DFT results

quartz (silicon(IV) oxide) in P3221, No. 154, substitutional Cd on the Si site, charge +2, spin 2, about C2 symmetry, nucleus: Cd with 4 O at 2.12 to 2.13 Å, part of the defect, 2.12 Å from the atom with the most spin
functional: r2SCAN on HSE06 geometries
remark: a lower, rearranged state exists; the ground state is unsure
spin density integrated over the atom's Voronoi cell: 0.024 electrons

amorphous In-Zn oxide (In:Zn = 1:5), O atom (bonded to 1 In and 3 Zn at 1.97 to 2.15 Å), defect-free, quenched sample 5
functional: r2SCAN
remark: such values missed their lab check; a learned potential made the glass
¹⁷O quadrupolar coupling constant C_Q: -2.10 MHz
EFG tensor asymmetry: 0.60

amorphous In-Ga-O with In:Ga = 1:5, Ga atom (with a share of the trapped electrons; neighbours O at 1.84, 1.90 and 1.91 Å; nearest metal Ga at 2.47 Å; 1.73 Å from the defect) at an O vacancy (charge 0; the missing O was bonded to 3 Ga; nearest metals Ga at 1.4 Å, Ga at 1.7 Å, Ga at 2.1 Å, Ga at 3.1 Å and Ga at 3.6 Å)
functional: HSE06 ΔSCF on r2SCAN geometries
remark: not checked against measurements; a learned potential made the glass
XPS chemical shift ΔEb of the Ga 2p level relative to its mean in the defect-free film: -0.48 eV

single Nb atom adsorbed on a free-standing 1H-MoS2 monolayer containing one substitutional Re at one Mo site
functional: RPBE on r2SCAN+rVV10 geometries
remark: not checked against measurements; assumes that the spin changes freely; a lower state that displaces an atom of the sheet isn't counted
energy barrier for passing through the monolayer from its lowest-energy site: 3.09 eV

wurtzite zinc monoxide, Na–S complex (Na(Zn)–S(O)), charge +1, atom: Na with 5 O at 2.16 to 2.72 Å, 3 Zn at 2.61 to 2.79 Å and 1 S at 2.68 Å, part of the defect
functional: r2SCAN
ground-state Bader charge of Na: 0.84 e

periclase (magnesium monoxide), substitutional Os on the Mg site, charge +3, spin 3/2, about Oh symmetry, nucleus: O with 1 Os at 1.96 Å and 5 Mg at 2.17 to 2.33 Å, 1.96 Å from the atom with the most spin, mean of 6 alike
functional: HSE06
integrated p spin density inside the atomic PAW sphere: 0.096 electrons

the gas-phase protolysis Ni(tmeda)ClF + HF → Ni(tmeda)F2 + HCl, tmeda: tetramethylethylenediamine
functional: collision-limit rate theory on r2SCAN-D4//ωB97X-D3(BJ)
remark: the same calculation in ωB97M-V missed its lab check on rates; no saddle was found, and the real rate may be far lower
log10 of an upper limit on the rate constant (cm³ molecule⁻¹ s⁻¹) at 100 °C in the high-pressure limit: -17.3
log10 of an upper limit on the rate constant (cm³ molecule⁻¹ s⁻¹) at 200 °C in the high-pressure limit: -15.5
log10 of an upper limit on the rate constant (cm³ molecule⁻¹ s⁻¹) at 300 °C in the high-pressure limit: -14.4
log10 of an upper limit on the rate constant (cm³ molecule⁻¹ s⁻¹) at 400 °C in the high-pressure limit: -13.6

CH3OH* dissociation to CH3O* + H* on CO/Ru(0001) with 9.8 CO species/nm², surface cell area 1.02 nm²
functional: r2SCAN+rVV10//rev-vdW-DF2
remark: not checked against measurements
reaction energy at infinite separation of the adsorbed species: -0.48 eV

rutile MgF2 in P42/mnm, interstitial Ni
functional: r2SCAN with HSE06 band edges
remark: a lower state may be missing; a further charge may be stable
highest stable charge state: 2 e

monoclinic hafnium(IV) oxide, C–Nb complex (C(O)–Nb(Hf)), charge +3, on the O site with 3 Hf at 2.04 to 2.14 Å, atom: Nb with 6 O at 1.96 to 2.29 Å and 1 C at 2.02 Å, part of the defect
functional: HSE06 ΔSCF on r2SCAN geometries
remark: such values missed their lab check, which had only other elements
ΔEB(Nb 3d) relative to Nb_Hf (q = +1): -0.61 eV

(100)-oriented freestanding β-Ga2O3 (C2/m) film 6 cation layers thick, indexed on a 12.2 × 3.0 × 5.8 Å cell, 2×1 cell, bare, doped with 1 Mg for Ga and 1 interstitial H per 35 Å² cell, dopants in the second cation layer
functional: r2SCAN+rVV10
remark: this method missed its lab check
dopant segregation energy referenced to the mid-film site, negative when segregation is favored: -0.028 eV per Mg

O interstitial near the amorphous Al2O3/amorphous InGaZn4O7 interface, d = 0.1 Å from interface 1 into a-Al2O3, bonding: 2 O (q = +2), 2 Al + 3 Zn (q = -2)
functional: r2SCAN
remark: one site in one model; includes a wider rearrangement of the stack; the defect moves or rebonds away from this site; not converged with the cell's size; the same calculation in HSE06 missed its lab check
Hubbard U of the defect level, U_eff, with q = -1 as the middle charge state: 0.65 eV

titanium(III) nitride (TiN) in Fm-3m, No. 225, decohesion at a (100) layer of silicon atoms substituting for nitrogen, areal density of Si 2.79 per nm² (1 every 4 planar primitive cells), neutral cell, cut across a 2.12 Å interlayer gap, mixed Ti/N termination on each face
functional: RPBE on rescaled r2SCAN geometries
remark: not checked against measurements
change in unrelaxed cleavage energy per Si atom with respect to the pristine crystal: -1.15 eV
maximum traction under rigid separation (estimated at the r2SCAN peak-traction opening): 22.0 GPa
relative change in peak traction compared with the pure crystal, estimated at the r2SCAN peak opening: -18.4 %

I-adsorbed W(110) (θ = 7.1 I/nm², initially adsorbate-free surface), removal of one surface atom as WI4(g), 0.85 nm² surface cell
functional: RPBE//r2SCAN+rVV10
remark: not checked against measurements; an upper bound
lowest-energy removal cost among the sites examined, any ligands taken off the surface: 6.12 eV

amorphous In-Ga-Zn-O (In:Ga:Zn = 4:1:1), Ga atom (with a share of the trapped electrons; neighbours O at 1.85, 1.87 and 1.90 Å; nearest metal In at 2.79 Å; 1.66 Å from the defect) at an O vacancy with one H 3.7 Å away (charge -1; as H on metal; the missing O was bonded to 4 In; the metals nearest to the vacant site are Ga at 1.7 Å, In at 1.7 Å, In at 1.8 Å, In at 3.2 Å and Zn at 3.6 Å)
functional: LAK on r2SCAN geometries
remark: such values missed their lab check; a learned potential made the glass; it may ionize in a larger cell; metals trap two of the electrons, and in HSE06 such forms are almost never as stable as charge +1; the sign means little, as η is near 1
⁷¹Ga quadrupole coupling constant (C_Q): -10.2 MHz
EFG tensor asymmetry: 0.93

bare (111) slab of bixbyite-phase In2O3, surface In atom (bonded to 5 O, and to Cl of the adsorbate; 0.9 Å below the adsorbate-free surface's top heavy atom; one of 2 alike) beside reacted Cl2 (split into Cl (on O) and Cl (on In)), surface coverage 0.56 nm⁻²
functional: r2SCAN ΔSCF on r2SCAN+rVV10 geometries
remark: its lab check passed, but had no case like this; its calibration, in a metal, may not carry over; other products may be lower
In 3d5/2 BE (vs. E_vac of the adsorbate-free surface, one-point calibration to experiment): 449.60 eV

non-crystalline Al2O3 layer over a non-crystalline InGa3Zn2O8 underlayer, O atom (bonded to 3 Al at 1.77 to 1.87 Å; 2.4 Å from the defect's centre; 5.3 Å into the amorphous Al2O3 from the other interface) at an O vacancy (charge 0; 5.2 Å into the amorphous Al2O3 from the interface) in a stack
functional: HSE06
remark: one small model of the interface
IAO partial charge on O in the ground state: -0.88 e

baddeleyite (zirconium(IV) oxide), Si–vacancy complex (Si(Zr)–v(Zr)), charge -4, C1 symmetry, local vibrational mode: the highest of 3, mainly a stretch of O-Si
functional: HSE06 at r2SCAN's lattice
remark: its lab check passed, but had no case like this
harm. freq.: 1086 cm^-1

the reaction HI* → H* + I* on Mo(110) precovered with 1.7 PhEt per nm², 1.75 nm² cell, PhEt: ethylbenzene
functional: r2SCAN+rVV10//rev-vdW-DF2
remark: the same calculation in rev-vdW-DF2 missed its lab check on clean surfaces' barriers; the search may have missed a lower arrangement of the layer; the saddle is mainly another motion than the bond's breaking
forward activation barrier from the adsorbed reactant: 0.03 eV
transition-state energy relative to the separately adsorbed products: 2.79 eV

substitutional Nb on the Rh site at the Σ3 (112)[1-10] symmetric tilt grain boundary of CsCl-type RhAl, solute coverage of one atom per 0.87 nm²
functional: PBEsol
remark: not checked against measurements
change in Griffith work of interfacial separation per solute atom (Rice-Wang, negative if embrittling), solute kept at the site where cleavage finds it: 0.57 eV

rutile-phase GeO2 (space group P42/mnm) with 6.25% of the Ge atoms replaced by W (2.2×10²¹ cm⁻³), neutral dopant array, unrelaxed cell (undoped r2SCAN lattice), site symmetry mmm, SOC off
functional: LAK on r2SCAN geometries
remark: not checked against measurements; another form is close in energy, and other methods may prefer it
calculated centre of the second-lowest majority-spin W d defect level in the gap relative to the valence-band edge: 2.87 eV
calculated bottom of the second-lowest majority-spin W d level in the gap (above the valence band edge): 2.77 eV
calculated top of the second-lowest majority-spin W d level in the gap (above the valence band edge): 2.93 eV
filling of the second-lowest spin-majority W d state in the bandgap: 100 %
share on W of the second-lowest majority-spin W d level in the gap: 70 %

tungstia (WO3) in P21/c, No. 14, Pd interstitial
functional: r2SCAN
QTAIM charge of the Pd atom with the defect in the +4 charge state: 1.50 e
QTAIM charge of the Pd atom with the defect in the +3 charge state: 1.31 e
QTAIM charge of the Pd atom with the defect in the +2 charge state: 1.00 e
QTAIM charge of the Pd atom with the defect in the +1 charge state: 0.77 e
QTAIM charge of the Pd atom with the defect in the 0 charge state: 0.60 e

β-Ga2O3 in C2/m, N on O's site next to a vacancy of O, on the O site with 4 Ga neighbours at a mean 2.01 Å and the O site with 3 Ga neighbours at a mean 1.87 Å, net spin 1 μB at charge +2 and 0 μB at charge +1, in a metastable form at charge +1
functional: DD-r2SCAN
remark: such values missed their lab check
reorganization energy in charge state +2, from the optimized geometry of charge state +1: 1.16 eV
Huang–Rhys factor S for relaxation in charge state +2 from the geometry of charge state +1: 26
effective phonon energy ħΩ in charge state +2, along the +2/+1 configuration coordinate: 38 meV
reorganization energy in charge state +1, from the optimized geometry of charge state +2: 1.18 eV
Huang–Rhys factor S for relaxation in charge state +1 from the geometry of charge state +2: 26
effective phonon energy ħΩ in charge state +1, along the +2/+1 configuration coordinate: 39 meV

amorphous Ga-Zn-O with Ga:Zn = 2:1, O atom (bonded to 2 Ga and 1 Zn; 2.31 Å from the defect) at interstitial H (charge +1; as a hydroxyl; nearest metals Ga at 2.3 Å, Zn at 2.6 Å, Zn at 2.6 Å, Ga at 3.1 Å and Zn at 3.1 Å)
functional: r2SCAN
remark: such values missed their lab check; a learned potential made the glass
¹⁷O quadrupolar coupling constant C_Q: 4.23 MHz
EFG tensor asymmetry: 0.89

the gas-phase silylation ReF6 + Si2Cl6 → Re(SiCl3)F5 + SiCl3F
functional: ωB97X-D3(BJ)
Δ‡S at 298 K and 1 bar (doublet PES, referenced to separated reactants): -192.2 J/(mol K)
ΔZPE‡ (doublet, relative to separated reactants): 6.1 kJ/mol

amorphous InGaZnO4 with 6.9 OH groups/nm², surface O atom (bonded to Ga, and to W of the adsorbate; 0.5 Å below the adsorbate-free surface's top heavy atom) beside the adsorbed product of the step O-H* + O-W(NtBu)2(NMe2)* → (O)2W(NtBu)2* + HNMe2 (earlier: W(NtBu)2(NMe2)2 binds at O-H and loses NMe2 as HNMe2), surface coverage 0.86 nm⁻²
functional: r2SCAN ΔSCF on r2SCAN+rVV10 geometries
remark: its lab check passed, but had no case like this; one small patch, and a learned potential made the glass; the surface is metastable, as it has a lower form; the product may have lower forms
O 1s BE (vs. E_vac of the adsorbate-free surface, one-point calibration to experiment): 535.46 eV
O 1s core-level shift with respect to the substrate line: 0.91 eV
O 1s XPS shift due to initial-state effects, measured from the substrate's own peak: 0.64 eV
final-state relaxation term in BE(O 1s) − BE(substrate O 1s): 0.27 eV

corundum (aluminum(III) oxide), substitutional Co on the Al site, M_tot = 3 μ_B at q = -1, M_tot = 2 μ_B at q = -2
functional: HSE06
transition level ε(-/2-) measured from the VBM: 6.75 eV
transition level ε(-/2-) measured down from the CBM: 1.36 eV

OH* + * → H* + O* on Co/Si-terminated CoSi2(110), with * a surface site
functional: rev-vdW-DF2
remark: not checked against measurements
reaction energy at infinite separation of the adsorbed species: -0.55 eV

reaction chain-C6* → CCCCC* + C* on Al/Co-terminated CoAl(110), chain-C6: a chain of bare carbon atoms
functional: harmonic transition-state theory on rev-vdW-DF2
remark: this method missed its lab check on barriers
common logarithm of the rate constant of the back reaction in s⁻¹ per site, at 300 °C and unit coverages: 0.7

gas-phase oxidative addition Ru(Me-amd)2(CO) + CH4 → RuH(Me-amd)2(CH3)(CO), Me-amd: N,N'-dimethylacetamidinate
functional: PBE0-D3(BJ)//ωB97X-D3(BJ)
remark: the same calculation in ωB97M-V missed its lab check on activation energies; one step's saddle wasn't found in DFT
enthalpy change at 298 K from the separated reactants to the singlet activated complex of step 2 of 2: 105.2 kJ/mol

C_Si near the nitrided SiO2/4H-SiC(11-20) interface, 3.7 Å into the 4H-SiC from interface 1, at a site bonded to 4 C, Fermi level at the VBM of 4H-SiC, against graphite and Si
functional: r2SCAN
remark: one site in one model; not checked against measurements
E_f (q = +1): 4.24 eV
E_f (q = 0): 4.16 eV
E_f (q = -1): 6.77 eV
E_f (q = -2): 9.80 eV

Al(CH3)(NH2)Cl···NH3 precursor complex on the gas-phase protolysis pathway to Al(NH2)2Cl + CH4, multiplicity = 1
functional: PBE0-D3(BJ)//ωB97X-D3(BJ)
remark: not checked against measurements
relative enthalpy at 298 K (vs. separated reactants): -105.6 kJ/mol